First-principles data

When Zr2SSe3 in P-1 (on the lattice of Sn2SSe3) is calculated with HSE06+D3(BJ), the calculated band gap is 1.14 eV. When ZnRhTe in F-43m, no. 216 is calculated with LAK, the mean Fermi velocity is 6.697 10⁵ m/s. When MgSn2ZnO4 in Imm2, no. 44 is calculated with SevenNet-l3i5+D3(BJ) (machine-learned potential), the volume is 16.8 Å³ per atom. We ran HSE12s on Ni5Ag3 in Cmmm, no. 65 (remark: doubtful: it relaxed to a cell whose proportions differ from the given one's by over 8%) and found that its density of states within about 0.2 eV of the Fermi level is 0.279 states/eV per atom, its spin polarisation near the Fermi level is -7.74 % and its largest spin moment on one atom is 1.057 μB. When Ba2AgCd4Al3 in P-4m2 is calculated with PBEsol+D3(BJ), the density of states within about 0.2 eV of the Fermi level is 0.526 states/eV per atom. We ran r²SCAN on KNaLiCu3P2 in R3m and found that its median energy of the optical transitions is 2.385 eV. When Rb2KAs in P6_3/mmc, no. 194 is calculated with MACE-MPA-0 (machine-learned potential), the volume is 41.4 Å³ per atom. We ran GGA-PBEsol on Au5Al3 in P4/mmm, no. 123 and found that its volume is 16.2 Å³ per atom. We ran LDA on Ag8InSn2 in C2/m, no. 12 and found that its density of states within about 0.4 eV of the Fermi level is 0.289 states/eV per atom. We ran r²SCAN on Al2SiO5 in Pnnm (+5.4% shear strain between [100] and [001]) (remark: doubtful: the differences between the cells may be largely numerical noise or rounding) and found that its mean electron mass is 0.46 electron masses. We ran r2SCAN+D3(BJ) on SnSSe in Pm, no. 6 and found that its volume is 24.8 Å³ per atom. When Sc4CSeS2 in P-1, no. 2 is calculated with r²SCAN, the longest distance from C to its first shell of neighbours is 2.400 Å. When FePd2PtNi4 in Pmmm, no. 47 is calculated with HISS, the volume is 13.5 Å³ per atom. When TiPt7 in I4/mmm, no. 139 is calculated with PET-OMat-S (machine-learned potential), the elastic constant C44 is 92.87 GPa, the Poisson's ratio (Hill average) is 0.363, the longitudinal speed of sound in a polycrystal is 4.149 km/s, the transverse speed of sound in a polycrystal is 1.926 km/s and the elastic Debye temperature is 259.1 K. We ran AM05 on BaYNaTe3 in Cmcm, no. 63 and found that its mean electron mass is 0.47 electron masses. When KBaAs in P-62m is calculated with MS2, the volume is 34.9 Å³ per atom.